Calculated properties

Q: What does TASK give for an N vacancy near the SiO2/polar-Al0.25Ga0.75N interfaces (5.9 Å into the Al0.25Ga0.75N from interface 2 (N-face (000-1) Al0.25Ga0.75N against SiO2), site bonded to 2 Al + 2 Ga) (remark: one site in one model; a metastable level in HSE06; not converged with the cell's size; an unsure charge correction; the same calculation in HSE06 missed its lab check)?
A: The transition level above valence band of Al0.25Ga0.75N (+3/+2) is 0.67 eV and the transition level above valence band of Al0.25Ga0.75N (+2/+1) is 0.80 eV.

Q: What does r²SCAN give for an N DB with two Si back bonds and one Ga back bond near the Si3N4/Al0.25Ga0.75N interfaces on the polar faces (interface 1, a-Si3N4 on the metal face of Al0.25Ga0.75N(0001), 1.3 Å into the Si3N4) (remark: one site in one model; the glass itself may hold the carrier; the carrier is trapped on other atoms nearby; the same calculation in HSE06 missed its lab check)?
A: The transition level above valence band of Al0.25Ga0.75N (0/-1) is 0.81 eV.